Q: What does r2SCAN+rVV10 give for the Mössbauer hyperfine parameters of 99Ru in TlPbRuCl₆ in P3̄1c, trigonal?
A: The isomer shift against Ru metal (Ru) is -0.66 mm/s, the quadrupole coupling (Ru) is 1.36 mm/s, the field gradient Vzz (Ru) is 17.5 ×10²¹ V/m² and the field gradient's asymmetry (Ru) is 0.00.

Q: What does DFT-r2SCAN give for the 99Ru Mössbauer spectrum of CaRu2B6 in Immm?
A: The isomer shift against Ru metal (Ru) is -0.23 mm/s, the quadrupole coupling (Ru) is 0.51 mm/s, the field gradient Vzz (Ru) is 6.52 ×10²¹ V/m² and the field gradient's asymmetry (Ru) is 0.94.

Q: What does DFT-r2SCAN give for the 99Ru Mössbauer spectrum of NbRuPtZn in I-4m2?
A: The isomer shift against Ru metal (Ru) is -0.29 mm/s, the quadrupole coupling (Ru) is 0.19 mm/s, the field gradient Vzz (Ru) is 2.46 ×10²¹ V/m² and the field gradient's asymmetry (Ru) is 0.00.

Q: What does DFT-r2SCAN give for the Mössbauer hyperfine parameters of 99Ru in HfRuGa₂ in P2₁/m, monoclinic?
A: The isomer shift against Ru metal (Ru) is -0.33 mm/s, the quadrupole coupling (Ru) is 0.45 mm/s, the field gradient Vzz (Ru) is 5.80 ×10²¹ V/m² and the field gradient's asymmetry (Ru) is 0.21.

Task: estimate the r2SCAN+rVV10 result for the 99Ru Mössbauer spectrum of Cs2RuBr6 in Fm-3m.
Answer: isomer shift against Ru metal (Ru) -0.47 mm/s, quadrupole coupling (Ru) 1.60 mm/s, field gradient Vzz (Ru) 20.6 ×10²¹ V/m² and field gradient's asymmetry (Ru) 0.01

Task: estimate the DFT-r2SCAN result for the Mössbauer hyperfine parameters of 99Ru in TiMnRuGe in I4̄m2, tetragonal.
Answer: isomer shift against Ru metal (Ru) -0.33 mm/s, quadrupole coupling (Ru) 0.35 mm/s, field gradient Vzz (Ru) 4.54 ×10²¹ V/m² and field gradient's asymmetry (Ru) 0.00

Q: What does DFT-r2SCAN give for the Mössbauer hyperfine parameters of 99Ru in ZrRuGa in P6̄2m, hexagonal?
A: The isomer shift against Ru metal (Ru) is -0.29 mm/s, the quadrupole coupling (Ru) is 0.62 mm/s, the field gradient Vzz (Ru) is 8.05 ×10²¹ V/m² and the field gradient's asymmetry (Ru) is 0.00.

Task: estimate the DFT-r2SCAN result for the Mössbauer hyperfine parameters of 99Ru in Nb₁₄RuPd in Cmmm, orthorhombic.
Answer: isomer shift against Ru metal (Ru) 0.09 mm/s, quadrupole coupling (Ru) 0.89 mm/s, field gradient Vzz (Ru) 11.6 ×10²¹ V/m² and field gradient's asymmetry (Ru) 0.36

Task: estimate the DFT-r2SCAN result for the 99Ru Mössbauer spectrum of RhRuTaO6 in P42nm.
Answer: isomer shift against Ru metal (Ru) -0.31 mm/s, quadrupole coupling (Ru) 1.01 mm/s, field gradient Vzz (Ru) 13.0 ×10²¹ V/m² and field gradient's asymmetry (Ru) 0.21

Q: What does DFT-r2SCAN give for the 99Ru Mössbauer spectrum of HfNiRuGa in F-43m?
A: The isomer shift against Ru metal (Ru) is -0.25 mm/s and the quadrupole coupling (Ru) is 0.00 mm/s.

Task: estimate the DFT-r2SCAN result for the Mössbauer hyperfine parameters of 99Ru in Ta₄Nb₅Ru in P4/mmm, tetragonal.
Answer: isomer shift against Ru metal (Ru) -0.03 mm/s, quadrupole coupling (Ru) -0.57 mm/s, field gradient Vzz (Ru) -7.34 ×10²¹ V/m² and field gradient's asymmetry (Ru) 0.00

Q: What does DFT-r2SCAN give for the Mössbauer hyperfine parameters of 99Ru in Zr₃Ru₂Cu in P4/mmm, tetragonal?
A: The isomer shift against Ru metal (Ru) is 0.01 mm/s, the quadrupole coupling (Ru) is -0.01 mm/s, the field gradient Vzz (Ru) is -0.141 ×10²¹ V/m² and the field gradient's asymmetry (Ru) is 0.00.

Q: What does DFT-r2SCAN give for the Mössbauer hyperfine parameters of 99Ru in RuPS in P2₁/c, monoclinic?
A: The isomer shift against Ru metal (Ru) is -0.29 mm/s, the quadrupole coupling (Ru) is -0.75 mm/s, the field gradient Vzz (Ru) is -9.68 ×10²¹ V/m² and the field gradient's asymmetry (Ru) is 0.11.

Task: estimate the DFT-r2SCAN result for the 99Ru Mössbauer spectrum of RuIr6Cu in P4/mmm.
Answer: isomer shift against Ru metal (Ru) -0.16 mm/s, quadrupole coupling (Ru) -0.04 mm/s, field gradient Vzz (Ru) -0.57 ×10²¹ V/m² and field gradient's asymmetry (Ru) 0.00

Task: estimate the DFT-r2SCAN result for the Mössbauer hyperfine parameters of 99Ru in TbRu₃B₂ in P6/mmm, hexagonal.
Answer: isomer shift against Ru metal (Ru) -0.17 mm/s, quadrupole coupling (Ru) -0.52 mm/s, field gradient Vzz (Ru) -6.70 ×10²¹ V/m² and field gradient's asymmetry (Ru) 0.81

Task: estimate the DFT-r2SCAN result for the Mössbauer hyperfine parameters of 99Ru in RuBiAs in P2₁/c, monoclinic.
Answer: isomer shift against Ru metal (Ru) -0.44 mm/s, quadrupole coupling (Ru) 0.15 mm/s, field gradient Vzz (Ru) 1.95 ×10²¹ V/m² and field gradient's asymmetry (Ru) 0.72